formula; theory; remark; density of states within about 0.2 eV of the Fermi level [states/eV per atom]; mean Fermi velocity [10⁵ m/s]; spin polarisation near the Fermi level [%]; largest spin moment on one atom [μB]
half-Heusler BiNiTm; WC; doubtful: the run may have ended in a false, metastable or unconverged electronic or spin state; 5.069; 0.480; -90.55; 1.487